Calculated properties

| Compound | Symmetry | System | Functional | Result |
|---|---|---|---|---|
| MgZnO2 | P3m1 | at 3 GPa | PBEsol | cell volume per atom 11.6 Å³/atom |
| Pb1 S4 Si1 | I-4 | at 3 GPa | rev-vdW-DF2 | hole conductivity effective mass (directional harmonic mean) 0.557 mₑ |
| YMnGe2O7 | Cmme | - | PBE+U | a 7.927 Å; b lattice parameter 13.43 Å; lattice parameter c 4.815 Å |
| Al1 As3 Ga3 P1 | Cm | - | GFN1-xTB (tight binding) | cell volume per atom 23.0 Å³/atom |